Computed values

BaHfO8V2 [P-3m1], N_{O} center (3-fold site), 4.17% N substitution by PBE0 (remark: doubtful) → theoretical widest gap near the Fermi level 3.022 eV
AlAsIn4P4 [I-4m2], Zn_{In} center (next to 4 P), 5% Zn substitution by PBEsol+U → theoretical widest gap near the Fermi level 0.695 eV, theoretical gap between filled and empty levels 0.000 eV
Mg3S5Te3Zn5 [P3m1] by RS-DDH → theoretical widest gap near the Fermi level 1.690 eV, theoretical gap between filled and empty levels 1.690 eV
Cl2INa [P6_3/mmc] by vdW-DF2 → theoretical widest gap near the Fermi level 0.794 eV, theoretical gap between filled and empty levels 0.794 eV